First-principles data

- Li1 Na3 Np1 O5 (Cm): DFT-PBEsol Voigt–Reuss–Hill shear modulus 38.31 GPa, Young's modulus (Voigt–Reuss–Hill average) 94.92 GPa, highest zone-center phonon frequency of the computed cell 675.2 1/cm, highest spin moment of any atom 0.904 Bohr magnetons, excess enthalpy over a mechanical mixture of I4/m Na4NpO5 and I4/m Li4NpO5 10.42 meV per atom, Hill-averaged Poisson ratio 0.239
- Al1 Pd2 Pt1 (I4/mcm): PET-OMAD-S (machine-learned potential) Voigt–Reuss–Hill shear modulus 50.59 GPa, Young's modulus (Voigt–Reuss–Hill average) 139.5 GPa, elastic tensor component C11 305.5 GPa, elastic tensor component C12 104.0 GPa, elastic tensor component C13 165.7 GPa, elastic tensor component C33 235.9 GPa
- Ag2 Se3 Sn1 (Fdd2): MACE-MPA-0 (machine-learned potential) Voigt–Reuss–Hill shear modulus 9.26 GPa, Young's modulus (Voigt–Reuss–Hill average) 25.68 GPa, Hill-averaged Poisson ratio 0.387, longitudinal sound velocity vl (polycrystalline) 3.010 km s⁻¹, polycrystalline shear wave velocity 1.294 km s⁻¹, elastic-constant Debye temperature TD 142.3 K
- Br3 K2 Tl1 (Immm): DFT-PBEsol Voigt–Reuss–Hill shear modulus 7.77 GPa, Young's modulus (Voigt–Reuss–Hill average) 20.26 GPa, Hill-averaged Poisson ratio 0.304, longitudinal sound velocity vl (polycrystalline) 2.594 km s⁻¹, polycrystalline shear wave velocity 1.376 km s⁻¹